Calculated properties

formula & space group & theory & ΔH$_f$ [eV/atom] \\
\hline
Ge3 Sn1 Te4 & R3m & r2SCAN+rVV10 & -0.09 \\
As1 Ir1 Ta1 & Pnma & DFT-r2SCAN & -0.31 \\